Simulation summary

Calculations on mottramite (PbCuVO4(OH)) with r2SCAN+U yield an electrons per atom (filled shells, Pb 6s) of 1.9, a band centre from the valence band top (filled shells, Pb 6s) of -5.16 eV, an electrons per atom (filled shells, Pb 6p) of 0.8, a band centre from the valence band top (filled shells, Pb 6p) of -3.28 eV, an electrons per atom (filled shells, Cu 3d) of 9.2 and a band centre from the valence band top (filled shells, Cu 3d) of -3.28 eV.

With DFT-r2SCAN, we obtain for tetragonal SnMoO4 in I4_1md a permittivity at 633 nm (ε1) of 3.6 and a permittivity at 633 nm (ε2) of 0.17.

Calculations on the Mössbauer hyperfine parameters of 119Sn in tetragonal Hf2Ir2Sn in P4/mbm with DFT-r2SCAN yield an isomer shift against CaSnO3 or SnO2 (Sn) of 1.69 mm/s, a quadrupole splitting (Sn) of -0.36 mm/s, a field gradient Vzz (Sn) of 4.36 ×10²¹ V/m² and a field gradient's asymmetry (Sn) of 0.00.

With DFT-r2SCAN, we obtain for orthorhombic La2YZnS5 in Cmc2_1 a formation energy of -2.13 eV/atom.

With r2SCAN+rVV10, we obtain for monoclinic AgSeS2O8 in C2/m a shear modulus of 15.3 GPa, a Young's modulus of 39.9 GPa, a Poisson ratio of 0.30, a density of 3.90 g/cm³, a hydrostatic bulk modulus of 25.5 GPa and a universal anisotropy index of 4.8.

Calculations on triclinic C12H12BrIO2 in P-1 with r2SCAN+rVV10 yield a volume of 11.4 Å³/atom.

With r2SCAN+rVV10, we obtain for NaAu(CN3S2)2·3H2O in P-1 a mean Bader charge (Na) of 0.89 e, a mean Bader charge (Au) of 0.12 e, a mean Bader charge (C) of 0.09 e, a mean Bader charge (O) of -1.25 e, a mean Bader charge (N) of -0.45 e and a mean Bader charge (H) of 0.61 e.

With DFT-r2SCAN, we obtain for orthorhombic Ca5In2N4 in Cmce an electrons outside the atoms per formula unit of 0.13.

With DFT-r2SCAN, we obtain for beta-Mn-type Pd3Ag2S a states at the Fermi level of 0.39 per eV per atom.

With DFT-HSE06, we obtain for Gd2Zn2SbAsO2 in P4mm a calculated least direct gap of 1.23 eV and a calculated band gap with spin-orbit coupling of 1.03 eV.

With DFT-r2SCAN, we obtain for trigonal Rh2Pd in P-3m1 a width of hyperbolic range of 0.00 eV and a mean interband ε2 from 800 to 2500 nm of 86.

Calculations on tetragonal Sc2Ni2Rh4P in I4/mmm with DFT-r2SCAN yield a states at the Fermi level of 0.63 per eV per atom.

Calculations on trigonal CsPmMo2O8 in P-3m1 with DFT-HSE06 (remark: 4f levels left out) yield a calculated band gap of 5.56 eV.

With r2SCAN+rVV10, we obtain for GaPSe4 in P222 an electron density of states mass of 1.6 m_e, an effective density of conduction states at 300 K of 5.2e+19 per cm³, a distance to the next conduction band of 0.08 eV, a hole mass of 1.4 m_e, a hole density of states mass of 1.4 m_e and an effective density of valence states at 300 K of 4.1e+19 per cm³.

Calculations on hexagonal DyCdGa in P-62m with DFT-r2SCAN yield a reflectance (450 nm) of 57 %, a reflectance (550 nm) of 54 %, a reflectance (633 nm) of 54 % and a reflectance (650 nm) of 54 %.

Calculations on tetragonal NaSc4F12 in I4/mmm with DFT-r2SCAN yield a field gradient Vzz (Na) of -0.28 ×10²¹ V/m², a field gradient's asymmetry (Na) of 0.00, a quadrupole coupling size (Na) of 0.712 MHz, a highest NQR line (Na) of 0.356 MHz, a field gradient Vzz (Sc) of -1.38 ×10²¹ V/m² and a field gradient's asymmetry (Sc) of 0.09.